First-principles data

Ti6In2O (Fm-3m) / MS1 / volume: 16.2 Å³/atom
HfHgTe2 (P3m1) / rSCAN / computed band-gap energy: 0.00 eV
Ga2AlAs2P (Cm) / optB88-vdW / computed band-gap energy: 1.08 eV
CaMgAgGa (F-43m) / r2SCAN meta-GGA / electron-phonon resistivity at 300 K: 23.0 μΩ cm
In3P2Sb (Cm) / PET-MAD-S 1.6+D3(BJ) (machine-learned potential) / bulk modulus: 57 GPa
Sc4Fe3RuIn4 (Imm2) / BEEF-vdW / magnetization M: 0.26 μB/atom
LaScAsTe (R3m) / DFT (PBEsol) / bulk modulus: 71 GPa
Ruddlesden-Popper Sr3Fe2O6 (I4/mmm) / r2SCAN meta-GGA (remark: not the ground state) / volume: 13.8 Å³/atom
Mg5ZnO6 (P-6m2), +2% (11-20) biaxial strain, out-of-plane dimension fixed / WC / computed Eg (direct): 2.704 eV
TaNb2N3 (P6_3/mmc) / DFT (PBEsol) / density of states within about 0.4 eV of the Fermi energy: 0.213 states/eV per atom
La4SnSe2S (I4/mmm) / HSE06 hybrid DFT / bulk modulus: 67 GPa
TiNiGa (P-62m), -1% isotropic strain within the (10-10) plane / DFT (PBEsol) (remark: without LO-TO splitting) / highest optical phonon frequency at Γ: 281 cm⁻¹